SiCl2OCH3* → SiClOCH3* + Cl* on Si-terminated HfSi(210) (b < c < a) / harmonic transition-state theory on RPBE//rev-vdW-DF2 / log10(k_1/s⁻¹), forward step, T = 200 °C: 12.5 / log10(k_1/s⁻¹), forward step, T = 300 °C: 12.5 / log10(k_1/s⁻¹), forward step, T = 400 °C: 12.6 / log10 of the site-normalized backward rate constant in s⁻¹ at unit coverages, 300 °C: 10.9
surface reaction Ir(acac)3* -> Ir(CH3C(O)CC(CH3)O)(acac)2* + H* on the (211) surface of Ir precovered with 5.5 H per nm², 1.82 nm² cell, acac: acetylacetonate / harmonic transition-state theory on optB88-vdW//rev-vdW-DF2 (remark: the same calculation in rev-vdW-DF2 missed its lab check on clean surfaces' barriers; may be too fast, as any rise to the separated fragments isn't counted) / log10(k_1/s⁻¹), forward step, T = 200 °C: 4.2 / log10(k_1/s⁻¹), forward step, T = 300 °C: 5.9 / log10(k_1/s⁻¹), forward step, T = 400 °C: 7.0
MoF5* dissociation to MoF4* + F* on C2H5/Mo(110) with 3.6 C2H5 species/nm², cell cross-section 1.12 nm^2 / harmonic transition-state theory on optB88-vdW//rev-vdW-DF2 (remark: the same calculation in rev-vdW-DF2 missed its lab check on clean surfaces' barriers; it may split as it lands; may be too fast, as any rise to the separated fragments isn't counted) / log10(k_1/s⁻¹), forward step, T = 200 °C: 9.2 / log10(k_1/s⁻¹), forward step, T = 300 °C: 9.8 / log10(k_1/s⁻¹), forward step, T = 400 °C: 10.3
cleavage of ZrBr2* into ZrBr* + Br* on a D0₂₃ ZrAl3(110) slab terminated by Al / harmonic transition-state theory on RPBE//rev-vdW-DF2 (remark: the saddle has no imaginary mode on a rigid slab) / log10(k_1/s⁻¹), forward step, T = 200 °C: 6.6 / log10(k_1/s⁻¹), forward step, T = 300 °C: 7.5 / log10(k_1/s⁻¹), forward step, T = 400 °C: 8.2 / log10 of the site-normalized backward rate constant in s⁻¹ at unit coverages, 300 °C: 7.5